r²SCAN+D3(BJ) run on calcium platinum phosphide (CaPtP) [No. 26] finished: formation energy = -1.3 eV/atom
DFT-PBEsol run on Pd-Au-Bi compound Pd4Au4Bi [No. 139] finished: formation energy = -0.1 eV/atom
DFT-HSE06 run on EuI2 (europium(II) iodide) [No. 62], (100) surface, 12.1 Å thick film finished: largest spin moment on one atom = 6.985 μB
DFT-r2SCAN run on C2Mo3N2Ta [No. 187], (11-20) surface, 5.8 Å thick film finished: density of states within about 0.2 eV of the Fermi level = 0.608 states/eV per atom
DFT-PBEsol run on SrMg5Zn2 [Immm], neutral Zn vacancy, 24-atom cell, from the pure elements finished: formation energy = 0.8 eV
DFT-PBEsol run on Hf-Fe-Rh-Al compound HfFeRhAl, (110) film, ~9 Å thick finished: work function = 4.5 eV
MACE-MPA-0 (machine-learned potential) run on calcium titanium oxide (Ca2TiO4) [No. 70], neutral Ca self-interstitial, 28-atom cell, chemical potentials of the pure elements finished: formation energy = 2.0 eV
DFT-HSE06 run on Ba2AuAg3Sn4 [P-4m2] finished: density of states within about 0.4 eV of the Fermi level = 0.421 states/eV per atom
SevenNet-l3i5 (machine-learned potential) run on FeCo4 [R-3m] finished: volume = 11 Å³/atom
PBEsol+SOC run on Gd-Os compound GdOs2 [No. 194] finished: net magnetic moment = 2.3 μB/atom; vs measured: saturation moment per atom 2.24 μB
DFT-PBEsol run on Nb-Rh-Au compound Nb2RhAu2 [No. 71] finished: density of states within about 0.2 eV of the Fermi level = 0.689 states/eV per atom
DFT-HSE06 run on In5SSe2Te2 [No. 160], I substituting for S, 1 out of 4 finished: substitution energy = 0.4 eV
DFT-r2SCAN run on NiAl7 [Fm-3m], neutral Al vacancy (next to 12 Al), 64-atom cell finished: mean outward shift of the defect site's first shell of neighbours = -0.020 Å, largest shift of a host atom = 0.057 Å
DFT-HSE06 run on CaGa4O7 [C2/c], S substituting for O (site 1 of 4), 1 in 14 finished: calculated widest gap near the Fermi level = 3.238 eV, calculated gap between filled and empty levels = 3.238 eV
r²SCAN+rVV10 run on CaWO4 (calcium tungstate) [No. 141], (100) surface, 11.0 Å thick film finished: electron affinity = 3.1 eV
DFT-r2SCAN run on NOP [No. 145], Si substituting for P, 1 out of 18 finished: substitution energy = -0.1 eV
MS1 run on indium antimonide-IV [No. 63], (110) surface, 13.0 Å thick film (remark: doubtful: it includes the strain energy of another functional's geometry) finished: surface energy = 0.6 J/m2
DFT-HSE06 run on Ba3V2O8 [R-3m] finished: calculated widest gap near the Fermi level = 5.394 eV, calculated gap between filled and empty levels = 5.394 eV; vs measured: optical gap 4.0 eV (rhombohedral, fundamental absorption boundary, optical absorption)
DFT-HSE06 run on Ba2PtSi [R3m], (11-20) surface, 4.3 Å film finished: calculated band gap = 0.0 eV
DFT-r2SCAN run on Ag-Zn-In compound Ag4ZnIn2 [No. 12], (100) surface, 17.4 Å thick film finished: mean distance to the nearest neighbour = 2.751 Å, distance between the film's outermost nuclei = 16.18 Å, shortest distance between two atoms = 2.618 Å
DFT-PBEsol run on scheelite-type scandium vanadate, Te substituting for Sc, 1 out of 10 finished: substitution energy = 8.1 eV
r²SCAN+D3(BJ) run on magnesium palladium oxide (Mg2PdO4) [No. 74] finished: calculated widest gap near the Fermi level = 1.065 eV, calculated gap between filled and empty levels = 1.065 eV
PBEsol+SOC run on USbS [P4/nmm], Ti substituting for U, 1 in 8 finished: density of states within about 0.4 eV of the Fermi level = 1.594 states/eV per atom, net spin moment of the cell = 13.24 μB, largest spin moment on one atom = 1.766 μB, largest orbital moment on one atom, in size = 2.008 μB
DFT-HSE06 run on Ba-Sr-Ca compound Ba2SrCa [No. 216], (110) surface, 9.9 Å thick film (remark: doubtful) finished: density of states within about 0.2 eV of the Fermi level = 1.074 states/eV per atom
DFT-r2SCAN run on Ca-Hg-Sn compound CaHgSn [No. 186], (10-10) surface, 4.2 Å thick film finished: surface energy = 0.8 J/m2
HSE03 run on ytterbium iron germanide (YbFe4Ge2) [No. 136] finished: density of states within about 0.4 eV of the Fermi level = 0.605 states/eV per atom, spin polarisation near the Fermi level = -35.58 %, largest spin moment on one atom = 2.835 μB
DFT-r2SCAN run on indium aluminum nitride (In3Al4N7) [No. 44] finished: calculated widest gap near the Fermi level = 1.224 eV, calculated gap between filled and empty levels = 1.224 eV
DFT-PBEsol run on Nb4CrN5 [I4/m], (100) surface, 3.4 Å film finished: calculated band gap = 0.0 eV
DFT-r2SCAN run on CrMoPt6 [P-6m2] finished: spin polarisation near the Fermi level = 27.06 %, shear modulus (Hill average) = 85.83 GPa, Young's modulus (Hill average) = 231.9 GPa, Poisson's ratio (Hill average) = 0.351, longitudinal speed of sound in a polycrystal = 4.537 km/s, transverse speed of sound in a polycrystal = 2.175 km/s
DFT-PBEsol run on Ti-Ga-Al compound Ti3GaAl2, (100) film, film thickness ca. 8 Å, Miller indices {112} in the underlying tetragonal lattice, Ge substitution at the outermost Al positions finished: calculated band gap = 0.0 eV
DFT-r2SCAN run on α-molybdenum diboride [No. 191], neutral Mo vacancy, 24-atom supercell (remark: doubtful: the average over energy may be far from the value at the Fermi level itself, and can even change the other way) finished: density of states within about 0.4 eV of the Fermi level = 0.437 states/eV per atom
vdW-DF-C09 run on calcium copper arsenide (CaCuAs) [No. 157] finished: calculated gap between filled and empty levels = 0.061 eV